Computed values

When NaLi₃Sb₂Nb₂O₁₂ [R3] is calculated with MACE-MPA-0 (machine-learned potential) (remark: doubtful: the cell and its end members may not have kept one structure), the ΔE_mix vs. R3 Li₂SbNbO₆ and R3 Na₂SbNbO₆ is 14.06 meV/atom.
When NaLiSbNbO₆ [R3] is calculated with PBE0 (remark: doubtful: it includes the strain energy of another functional's geometry), the ΔE_mix vs. R3 Li₂SbNbO₆ and R3 Na₂SbNbO₆ is 21.53 meV/atom.